Task: estimate the r2SCAN result for hexagonal Ca2Mg3Ag (P63/mmc).
Answer: plasma energy ħω_p 4.43 eV, rms electron group velocity at EF 5.24 ×10⁵ m/s, interconnect figure of merit ρλ 14.7 ×10⁻¹⁶ Ω m², smallest principal plasma frequency 4.39 eV, ωp,max 4.45 eV and resistivity–mean free path product along the best axis 14.1 ×10⁻¹⁶ Ω m²

Q: What does r2SCAN give for tetragonal LaAg8Al4 (I4/mmm)?
A: The plasma energy ħω_p is 4.52 eV, the rms electron group velocity at EF is 6.28 ×10⁵ m/s, the interconnect figure of merit ρλ is 16.2 ×10⁻¹⁶ Ω m², the smallest principal plasma frequency is 4.38 eV, the ωp,max is 4.80 eV and the resistivity–mean free path product along the best axis is 14.2 ×10⁻¹⁶ Ω m².

Q: What does r2SCAN give for tetragonal NbCoNiB2 (I-4m2)?
A: The plasma energy ħω_p is 5.36 eV, the rms electron group velocity at EF is 5.06 ×10⁵ m/s, the interconnect figure of merit ρλ is 8.97 ×10⁻¹⁶ Ω m², the smallest principal plasma frequency is 4.49 eV, the ωp,max is 6.78 eV and the resistivity–mean free path product along the best axis is 5.83 ×10⁻¹⁶ Ω m².

Task: estimate the r2SCAN result for Pd3ScS4 (Pm-3n).
Answer: plasma energy ħω_p 2.68 eV, rms electron group velocity at EF 2.96 ×10⁵ m/s and interconnect figure of merit ρλ 23.4 ×10⁻¹⁶ Ω m²

Q: What does r2SCAN give for monoclinic Hf2RuSi2 (C2/m)?
A: The plasma energy ħω_p is 2.68 eV, the rms electron group velocity at EF is 3.62 ×10⁵ m/s, the interconnect figure of merit ρλ is 26.3 ×10⁻¹⁶ Ω m², the smallest principal plasma frequency is 2.23 eV, the ωp,max is 3.08 eV and the resistivity–mean free path product along the best axis is 21.8 ×10⁻¹⁶ Ω m².

Task: estimate the r2SCAN result for orthorhombic Ir8PdZnB6 (Pmmm).
Answer: plasma energy ħω_p 5.26 eV, rms electron group velocity at EF 5.65 ×10⁵ m/s, interconnect figure of merit ρλ 10.7 ×10⁻¹⁶ Ω m², smallest principal plasma frequency 2.40 eV, ωp,max 6.40 eV and resistivity–mean free path product along the best axis 7.43 ×10⁻¹⁶ Ω m²

Task: estimate the r2SCAN result for orthorhombic VIr2Pd (Amm2).
Answer: plasma energy ħω_p 3.59 eV, rms electron group velocity at EF 3.14 ×10⁵ m/s, interconnect figure of merit ρλ 14.0 ×10⁻¹⁶ Ω m², smallest principal plasma frequency 3.49 eV, ωp,max 3.66 eV and resistivity–mean free path product along the best axis 13.2 ×10⁻¹⁶ Ω m²

Q: What does r2SCAN give for tetragonal ScTiP (P4/nmm)?
A: The plasma energy ħω_p is 3.44 eV, the rms electron group velocity at EF is 3.45 ×10⁵ m/s, the interconnect figure of merit ρλ is 15.3 ×10⁻¹⁶ Ω m², the smallest principal plasma frequency is 2.30 eV, the ωp,max is 3.88 eV and the resistivity–mean free path product along the best axis is 12.3 ×10⁻¹⁶ Ω m².

Q: What does r2SCAN+rVV10 give for monoclinic Sn4SbSeS2 (P2/m)?
A: The plasma energy ħω_p is 4.22 eV, the rms electron group velocity at EF is 7.19 ×10⁵ m/s, the interconnect figure of merit ρλ is 21.4 ×10⁻¹⁶ Ω m², the smallest principal plasma frequency is 3.87 eV, the ωp,max is 4.42 eV and the resistivity–mean free path product along the best axis is 19.5 ×10⁻¹⁶ Ω m².

Q: What does r2SCAN give for monoclinic Cu2Zn8Ga (C2/m)?
A: The plasma energy ħω_p is 6.36 eV, the rms electron group velocity at EF is 10.6 ×10⁵ m/s, the interconnect figure of merit ρλ is 13.7 ×10⁻¹⁶ Ω m², the smallest principal plasma frequency is 6.08 eV, the ωp,max is 6.59 eV and the resistivity–mean free path product along the best axis is 13.3 ×10⁻¹⁶ Ω m².

Task: estimate the r2SCAN result for hexagonal Mg2Ni3Rh (P63/mmc).
Answer: plasma energy ħω_p 3.83 eV, rms electron group velocity at EF 3.94 ×10⁵ m/s, interconnect figure of merit ρλ 15.0 ×10⁻¹⁶ Ω m², smallest principal plasma frequency 2.53 eV, ωp,max 4.34 eV and resistivity–mean free path product along the best axis 11.6 ×10⁻¹⁶ Ω m²

Task: estimate the r2SCAN result for hexagonal ZrIr6Si4 (P-6m2).
Answer: plasma energy ħω_p 2.55 eV, rms electron group velocity at EF 2.71 ×10⁵ m/s, interconnect figure of merit ρλ 23.3 ×10⁻¹⁶ Ω m², smallest principal plasma frequency 2.37 eV, ωp,max 2.89 eV and resistivity–mean free path product along the best axis 21.9 ×10⁻¹⁶ Ω m²

Q: What does r2SCAN give for Mn3Co (P4/mmm)?
A: The plasma energy ħω_p is 3.67 eV, the rms electron group velocity at EF is 3.18 ×10⁵ m/s, the interconnect figure of merit ρλ is 12.4 ×10⁻¹⁶ Ω m², the smallest principal plasma frequency is 3.55 eV, the ωp,max is 3.73 eV and the resistivity–mean free path product along the best axis is 12.3 ×10⁻¹⁶ Ω m².

Q: What does r2SCAN give for CsPo2O6 (Fd-3m)?
A: The plasma energy ħω_p is 1.31 eV, the rms electron group velocity at EF is 5.06 ×10⁵ m/s and the interconnect figure of merit ρλ is 153 ×10⁻¹⁶ Ω m².

Task: estimate the r2SCAN result for hexagonal Y5Sc4 (P63/mcm).
Answer: plasma energy ħω_p 1.33 eV, rms electron group velocity at EF 1.50 ×10⁵ m/s, interconnect figure of merit ρλ 45.0 ×10⁻¹⁶ Ω m², smallest principal plasma frequency 1.06 eV, ωp,max 1.76 eV and resistivity–mean free path product along the best axis 27.1 ×10⁻¹⁶ Ω m²

Task: estimate the r2SCAN result for hexagonal Zn3Ga2Al (P63/mmc).
Answer: plasma energy ħω_p 9.85 eV, rms electron group velocity at EF 13.6 ×10⁵ m/s, interconnect figure of merit ρλ 7.45 ×10⁻¹⁶ Ω m², smallest principal plasma frequency 9.40 eV, ωp,max 10.69 eV and resistivity–mean free path product along the best axis 7.32 ×10⁻¹⁶ Ω m²

Task: estimate the r2SCAN result for orthorhombic LaCeGeSi (Amm2).
Answer: plasma energy ħω_p 2.35 eV, rms electron group velocity at EF 2.93 ×10⁵ m/s, interconnect figure of merit ρλ 28.4 ×10⁻¹⁶ Ω m², smallest principal plasma frequency 2.18 eV, ωp,max 2.66 eV and resistivity–mean free path product along the best axis 24.1 ×10⁻¹⁶ Ω m²

Task: estimate the r2SCAN result for monoclinic ScMg3Zr2 (C2/m).
Answer: plasma energy ħω_p 2.65 eV, rms electron group velocity at EF 2.60 ×10⁵ m/s, interconnect figure of merit ρλ 19.6 ×10⁻¹⁶ Ω m², smallest principal plasma frequency 2.28 eV, ωp,max 2.83 eV and resistivity–mean free path product along the best axis 17.3 ×10⁻¹⁶ Ω m²

Q: What does r2SCAN give for La3Ag (P4/mmm)?
A: The plasma energy ħω_p is 4.27 eV, the rms electron group velocity at EF is 4.11 ×10⁵ m/s, the interconnect figure of merit ρλ is 11.8 ×10⁻¹⁶ Ω m², the smallest principal plasma frequency is 4.12 eV, the ωp,max is 4.35 eV and the resistivity–mean free path product along the best axis is 11.3 ×10⁻¹⁶ Ω m².

Q: What does r2SCAN give for orthorhombic LaRhGe2 (Cmcm)?
A: The plasma energy ħω_p is 4.59 eV, the rms electron group velocity at EF is 6.21 ×10⁵ m/s, the interconnect figure of merit ρλ is 15.1 ×10⁻¹⁶ Ω m², the smallest principal plasma frequency is 2.52 eV, the ωp,max is 5.63 eV and the resistivity–mean free path product along the best axis is 10.1 ×10⁻¹⁶ Ω m².

Task: estimate the r2SCAN+rVV10 result for monoclinic Ba2In2Bi2As (C2/m).
Answer: plasma energy ħω_p 4.38 eV, rms electron group velocity at EF 9.54 ×10⁵ m/s, interconnect figure of merit ρλ 26.2 ×10⁻¹⁶ Ω m², smallest principal plasma frequency 1.03 eV, ωp,max 5.49 eV and resistivity–mean free path product along the best axis 16.9 ×10⁻¹⁶ Ω m²

Q: What does r2SCAN give for monoclinic Fe5Co3 (C2/m)?
A: The plasma energy ħω_p is 6.57 eV, the rms electron group velocity at EF is 7.30 ×10⁵ m/s, the interconnect figure of merit ρλ is 10.0 ×10⁻¹⁶ Ω m², the smallest principal plasma frequency is 6.48 eV, the ωp,max is 6.66 eV and the resistivity–mean free path product along the best axis is 9.90 ×10⁻¹⁶ Ω m².

Task: estimate the r2SCAN result for orthorhombic BaRh5Sb2 (Immm).
Answer: plasma energy ħω_p 3.50 eV, rms electron group velocity at EF 3.86 ×10⁵ m/s, interconnect figure of merit ρλ 16.9 ×10⁻¹⁶ Ω m², smallest principal plasma frequency 3.17 eV, ωp,max 3.94 eV and resistivity–mean free path product along the best axis 14.1 ×10⁻¹⁶ Ω m²

Task: estimate the r2SCAN result for cubic Sc2PdZn (Fm-3m).
Answer: plasma energy ħω_p 5.17 eV, rms electron group velocity at EF 5.76 ×10⁵ m/s and interconnect figure of merit ρλ 10.8 ×10⁻¹⁶ Ω m²